Computed values

Cs$_{3}$KTl$_{4}$O$_{4}$ (cesium potassium thallium oxide) in P1, No. 1
functional: PBEsol+D3(BJ)
remark: doubtful: it includes the strain energy of another functional's geometry
energy of mixing ΔE$_{mix}$ (reference states: KTlO and CsTlO, both in space group C2/m): 11.02 meV atom⁻¹